According to RPBE//rev-vdW-DF2, the reaction Ir(acac)3* → Ir(acac)2* + acac* on Ir(211) precovered with 5.5 H per nm² (1.82 nm² cell, acac: acetylacetonate) (remark: DFT didn't follow the whole path; the clean surface's value is doubtful; it binds differently on the clean surface) has a TS energy shift, covered minus clean surface, gas-referenced of 1.47 eV.

At the RPBE//rev-vdW-DF2 level, CH₃CH(CH₃)OH(a) → CH₃CH(CH₂)OH(a) + H(a) on Ru(0001) precovered with 1.3 1,5-COD/nm² (1.59 nm² cell, cod: 1,5-cyclooctadiene) (remark: the clean surface's cell may differ in width) shows a TS energy shift, covered minus clean surface, gas-referenced of 0.48 eV.

At the r²SCAN+rVV10//rev-vdW-DF2 level, *CH₃CH₂OH → *CH₃CHOH + *H on N(CH₃)₂*-precovered Mo(110), 4.5 N(CH₃)₂* nm⁻² (surface cell area 1.12 nm²) (remark: the same calculation in rev-vdW-DF2 missed its lab check on clean surfaces' barriers; the layer rearranges into a higher form than its reference, and a lower one may exist; it binds differently on the clean surface) shows a TS energy shift, covered minus clean surface, gas-referenced of 0.78 eV.